DFT results

formula, space group, case, method, remark, result
alpha-quartz SiO2, -, "phosphorus–boron complex (P_Si–B_Si), charge +1, spin 1/2, about C1 symmetry, nucleus: O with 2 Si at 1.59 to 1.62 Å, 2.64 Å from the atom with the most spin", r2SCAN on HSE06 geometries, -, quadrupole coupling eQVzz/h of ¹⁷O -5.26 MHz; net spin on the atom (in its Voronoi cell) 0.043 electrons
alpha-Al2O3, R-3c, "C on O's site, charge -1, spin 1/2, about C2 symmetry, nucleus: O with 4 Al at 1.80 to 2.09 Å, 2.64 Å from the atom with the most spin, mean of 2 alike", HSE06, "the sign means little, as η is near 1", quadrupole coupling eQVzz/h of ¹⁷O -1.96 MHz; field-gradient asymmetry η 0.91
m-HfO2, -, "copper dopant on a hafnium site (Cu_Hf), charge -1, spin 1, about C1 symmetry, nucleus: O with 1 Cu at 1.92 Å and 2 Hf at 2.03 to 2.10 Å, 1.92 Å from the atom with the most spin, mean of 2 alike", r2SCAN on HSE06 geometries, the ground state is unsure, quadrupole coupling eQVzz/h of ¹⁷O -4.66 MHz; net spin on the atom (in its Voronoi cell) 0.178 electrons
tetragonal rutile SnO2, -, "tin vacancy (V_Sn), charge -3, spin 1/2, about C1 symmetry, nucleus: O with 2 Sn at 2.06 to 2.10 Å, with the most spin", r2SCAN on HSE06 geometries, -, quadrupole coupling eQVzz/h of ¹⁷O -12.7 MHz; net spin on the atom (in its Voronoi cell) 0.834 electrons
monoclinic ZnGaInO4, "P2/m, No. 10", "vacancy–aluminum complex (V_Ga–Al_Ga), Ga and Zn ordered in rows, charge -2, spin 1/2, about Cs symmetry, nucleus: O with 1 Al at 1.91 Å and 3 In at 2.21 to 2.24 Å, 2.61 Å from the atom with the most spin", r2SCAN on HSE06 geometries, -, quadrupole coupling eQVzz/h of ¹⁷O -0.94 MHz; net spin on the atom (in its Voronoi cell) 0.042 electrons
monoclinic Ga2O3, -, "gallium vacancy (V_Ga), charge 0, spin 1/2, on the Ga site with 4 O at a mean 1.84 Å, about C1 symmetry, nucleus: O with 1 O at 1.31 Å and 1 Ga at 1.99 Å, 1.31 Å from the atom with the most spin", r2SCAN on HSE06 geometries, this charge is never the stable one, quadrupole coupling eQVzz/h of ¹⁷O -13.7 MHz; net spin on the atom (in its Voronoi cell) 0.376 electrons
hafnon (HfSiO4), -, "silicon-on-hafnium antisite defect (Si_Hf), charge -1, spin 1/2, about C1 symmetry, nucleus: O with 1 Si at 1.61 Å and 1 Hf at 2.02 Å, 2.52 Å from the atom with the most spin", r2SCAN on HSE06 geometries, -, quadrupole coupling eQVzz/h of ¹⁷O -3.16 MHz; net spin on the atom (in its Voronoi cell) 0.034 electrons
wurtzite ZnO, -, "gold dopant on a zinc site (Au_Zn), charge +2, spin 1/2, about Cs symmetry, nucleus: O with 1 Au at 2.03 Å and 3 Zn at 2.04 to 2.10 Å, 3.13 Å from the atom with the most spin", r2SCAN on HSE06 geometries, -, quadrupole coupling eQVzz/h of ¹⁷O -7.05 MHz; net spin on the atom (in its Voronoi cell) 0.014 electrons
anatase TiO2, "I41/amd, No. 141", "nitrogen dopant on an oxygen site (N_O), charge 0, spin 1/2, about C2v symmetry, nucleus: O with 3 Ti at 1.92 to 1.99 Å, 3.12 Å from the atom with the most spin, mean of 2 alike", HSE06, "this charge is never the stable one; the sign means little, as η is near 1", quadrupole coupling eQVzz/h of ¹⁷O -1.19 MHz; field-gradient asymmetry η 0.97
orthorhombic Si2N2O, "Cmc21, No. 36", "boron dopant on a silicon site (B_Si), charge +1, spin 1, about C1 symmetry, nucleus: O with 2 Si at 1.61 to 1.65 Å, 2.68 Å from the atom with the most spin", r2SCAN on HSE06 geometries, -, quadrupole coupling eQVzz/h of ¹⁷O -5.00 MHz; net spin on the atom (in its Voronoi cell) 0.029 electrons
antiferrodistortive TiSrO3, -, "titanium vacancy (V_Ti), charge -3, spin 1/2, about C1 symmetry, nucleus: O with 1 Ti at 1.94 Å and 4 Sr at 2.44 to 3.05 Å, with the most spin", r2SCAN on HSE06 geometries, this charge is never the stable one; some of the distortion may be the host's own, quadrupole coupling eQVzz/h of ¹⁷O -11.6 MHz; net spin on the atom (in its Voronoi cell) 0.663 electrons
A-La2O3, -, "lanthanum vacancy (V_La), charge 0, spin 1/2, about C1 symmetry, nucleus: O with 1 O at 1.33 Å and 2 La at 2.63 to 2.84 Å, part of the defect and with the most spin", r2SCAN on HSE06 geometries, "a lower, rearranged state exists; the state is in doubt", quadrupole coupling eQVzz/h of ¹⁷O 16.4 MHz; net spin on the atom (in its Voronoi cell) 0.533 electrons
m-ZrO2, -, "nitrogen interstitial (N_i), charge 0, spin 1/2, about C1 symmetry, nucleus: O with 3 Zr at 2.05 to 2.13 Å, 3.68 Å from the atom with the most spin", r2SCAN on HSE06 geometries, this charge is never the stable one, quadrupole coupling eQVzz/h of ¹⁷O -0.83 MHz; net spin on the atom (in its Voronoi cell) 0.010 electrons
HfZrO4, Pc, "Si on Hf's site, polar orthorhombic phase, Hf and Zr in alternate (001) planes, charge -1, spin 1/2, about C1 symmetry, nucleus: O with 1 Si at 1.67 Å, 1 Hf at 2.17 Å and 1 Zr at 2.24 Å, 1.67 Å from the atom with the most spin", r2SCAN on HSE06 geometries, "the sign means little, as η is near 1", quadrupole coupling eQVzz/h of ¹⁷O -2.99 MHz
bixbyite In2O3, Ia-3, "Ga on In's site next to a vacancy of In, charge 0, spin 1/2, on the In site with 6 O at a mean 2.19 Å and the In site with 6 O at a mean 2.19 Å, about C1 symmetry, nucleus: O with 1 O at 1.31 Å and 2 In at 2.45 to 2.49 Å, with the most spin", HSE06, "the sign means little, as η is near 1", quadrupole coupling eQVzz/h of ¹⁷O -14.0 MHz; field-gradient asymmetry η 1